Calculated properties

Calculations on a tungsten dopant on a hafnium site next to an oxygen vacancy in m-hafnium(IV) oxide (charge -2, spin 1, on the O site with 3 Hf at a mean 2.08 Å, about C1 symmetry, nucleus: W with 4 O at 2.06 to 2.18 Å and 2 Hf at 2.75 to 2.77 Å, part of the defect and with the most spin) with PBEsol on HSE06 geometries (remark: the ground state is unsure) yield a N↑ − N↓ in the atom's Voronoi cell of 1.143 electrons.